First-principles data

Compound	Space group	Functional	Mean atomic volume [Å^3/atom]
In2TaO5	Immm	r2SCAN	14.9